DFT results

Within DFT-r2SCAN, 4H-SiC:O (P63mc, [O] = 3.0×10²¹ cm⁻³, 6.25% of Si sites) (periodic array of neutral dopants, site beside 4 C (quasi-cubic), at the undoped r2SCAN lattice, site symmetry m, no spin-orbit coupling) (remark: not checked against measurements; the structure may be peculiar to so small a cell; another form is close in energy, and other methods may prefer it) is found to have a doping-induced shift of the fourth-lowest split conduction-band-edge level of 0.726 eV and a spectral weight of the fourth-lowest split conduction-band-edge level of 10 %.